DFT results

r²SCAN+DMFT at 600 K with a fixed double counting, paramagnetic, with an assumed rate for phonons gives ε-triiron carbide a dc resistivity ρ at T = 600 K (DMFT) of 86 μΩ-cm and a thermoelectric power calculated within DMFT at 600 K of 0.2 uV/K.
r²SCAN+DMFT at 600 K with a fixed double counting, paramagnetic, with an assumed rate for phonons predicts that Ga2Co5Fe [I4/mmm, #139] has a dc resistivity ρ at T = 600 K (DMFT) of 146 μΩ-cm and a thermoelectric power calculated within DMFT at 600 K of -1.6 uV/K.
r²SCAN+DMFT at 600 K with a fixed double counting, paramagnetic, with an assumed rate for phonons predicts that LuMn6AlGe5 [P6mm] has a dc resistivity ρ at T = 600 K (DMFT) of 166 μΩ-cm and a Seebeck coefficient S of the paramagnetic phase at T = 600 K from DMFT of -3 uV/K.
r²SCAN+DMFT at 600 K with a fixed double counting, paramagnetic, with an assumed rate for phonons gives Hf3Fe8Zn [R3m] a dc resistivity ρ at T = 600 K (DMFT) of 115 μΩ-cm.
r²SCAN+DMFT at 600 K with a fixed double counting, paramagnetic, with an assumed rate for phonons predicts that GaNi6Si [P4/mmm, #123] (remark: with mostly assumed scattering) has a dc resistivity ρ at T = 600 K (DMFT) of 54 μΩ-cm.
r²SCAN+DMFT at 600 K with a fixed double counting, paramagnetic, with an assumed rate for phonons predicts that Fe6CoSi [P4/mmm] has a dc resistivity ρ at T = 600 K (DMFT) of 100.3 μΩ-cm and a Seebeck coefficient S of the paramagnetic phase at T = 600 K from DMFT of 1 uV/K.
r²SCAN+DMFT at 600 K with a fixed double counting, paramagnetic, with an assumed rate for phonons gives Ga5Mn2 [P4/mbm, #127] a dc resistivity ρ at T = 600 K (DMFT) of 159 μΩ-cm and a Seebeck coefficient S of the paramagnetic phase at T = 600 K from DMFT of -3 uV/K.
r²SCAN+DMFT at 600 K with a fixed double counting, paramagnetic, with an assumed rate for phonons predicts that Ni5Fe7 [Cmmm, #65] has a dc resistivity ρ at T = 600 K (DMFT) of 81 μΩ-cm and a Seebeck coefficient S of the paramagnetic phase at T = 600 K from DMFT of 3 uV/K.
r²SCAN+DMFT at 600 K with a fixed double counting, paramagnetic, with an assumed rate for phonons predicts that AlFe3Y2 [R-3m, #166] has a dc resistivity ρ at T = 600 K (DMFT) of 117 μΩ-cm.
r²SCAN+DMFT at 600 K, paramagnetic, with an assumed rate for phonons predicts that SrIr2O6 [P-31m] (remark: with mostly assumed scattering) has a dc resistivity ρ at T = 600 K (DMFT) of 324 μΩ-cm and a thermoelectric power calculated within DMFT at 600 K of -16.9 uV/K.
r²SCAN+DMFT at 600 K with a fixed double counting, paramagnetic, with an assumed rate for phonons predicts that MnCo2Al4 [P4/mmm] has a dc resistivity ρ at T = 600 K (DMFT) of 117 μΩ-cm.
r²SCAN+DMFT at 600 K with a fixed double counting, paramagnetic, with an assumed rate for phonons gives GaFeGe [Fddd, #70] a dc resistivity ρ at T = 600 K (DMFT) of 100 μΩ-cm.
r²SCAN+DMFT at 600 K with a fixed double counting, paramagnetic, with an assumed rate for phonons predicts that Mn3Hf [P3m1, #156] has a dc resistivity ρ at T = 600 K (DMFT) of 122 μΩ-cm and a thermoelectric power calculated within DMFT at 600 K of -6 uV/K.
r²SCAN+DMFT at 600 K with a fixed double counting, paramagnetic, with an assumed rate for phonons predicts that AlFe3Mn4 [R-3m, #166] (double counting: fixed, bands: r2scan, kelvin: 600) has a dc resistivity ρ at T = 600 K (DMFT) of 109 μΩ-cm and a thermoelectric power calculated within DMFT at 600 K of 0.2 uV/K.
r²SCAN+DMFT at 600 K with a fixed double counting, paramagnetic, with an assumed rate for phonons predicts that FeLuC2 [Amm2, #38] (remark: with mostly assumed scattering) has a dc resistivity ρ at T = 600 K (DMFT) of 90 μΩ-cm and a thermoelectric power calculated within DMFT at 600 K of -0.3 uV/K.
r²SCAN+DMFT at 600 K with a fixed double counting, paramagnetic, with an assumed rate for phonons gives quaternary Heusler AlCoFeV a dc resistivity ρ at T = 600 K (DMFT) of 143 μΩ-cm.
r²SCAN+DMFT at 600 K with a fixed double counting, paramagnetic, with an assumed rate for phonons gives CoMnB2 [Pmc2_1, #26] a dc resistivity ρ at T = 600 K (DMFT) of 117 μΩ-cm.
r²SCAN+DMFT at 600 K with a fixed double counting, paramagnetic, with an assumed rate for phonons gives Mn6TmGe6 [P6/mmm, #191] a dc resistivity ρ at T = 600 K (DMFT) of 173 μΩ-cm and a Seebeck coefficient S of the paramagnetic phase at T = 600 K from DMFT of -3 uV/K.
PBEsol+DMFT at 600 K, paramagnetic, with an assumed rate for phonons gives Mn2Cu3Ba4O4S4 [Ibam, #72] (remark: with mostly assumed scattering) a dc resistivity ρ at T = 600 K (DMFT) of 685 μΩ-cm and a thermoelectric power calculated within DMFT at 600 K of 56.9 uV/K.
r²SCAN+DMFT at 600 K with a fixed double counting, paramagnetic, with an assumed rate for phonons gives ZnCoSc2 [Fm-3m, #225] (double counting: fixed, bands: r2scan, kelvin: 600) (remark: with mostly assumed scattering) a dc resistivity ρ at T = 600 K (DMFT) of 38 μΩ-cm and a thermoelectric power calculated within DMFT at 600 K of -8 uV/K.
r²SCAN+DMFT at 600 K with a fixed double counting, paramagnetic, with an assumed rate for phonons predicts that ThSc2Co9 [R-3m] (remark: with mostly assumed scattering) has a dc resistivity ρ at T = 600 K (DMFT) of 85 μΩ-cm.
r²SCAN+DMFT at 600 K, paramagnetic, with an assumed rate for phonons predicts that Bi2FeO6 [P42/mnm] has a dc resistivity ρ at T = 600 K (DMFT) of 243 μΩ-cm and a thermoelectric power calculated within DMFT at 600 K of 4.5 uV/K.
r²SCAN+DMFT at 600 K with a fixed double counting, paramagnetic, with an assumed rate for phonons gives ScCo6Ge6 [P6/mmm] (remark: with mostly assumed scattering) a dc resistivity ρ at T = 600 K (DMFT) of 55 μΩ-cm and a thermoelectric power calculated within DMFT at 600 K of 15.6 uV/K.
r²SCAN+DMFT at 600 K with a fixed double counting, paramagnetic, with an assumed rate for phonons predicts that Fe7Ga3 [C2/m] has a dc resistivity ρ at T = 600 K (DMFT) of 125 μΩ-cm and a thermoelectric power calculated within DMFT at 600 K of -2.7 uV/K.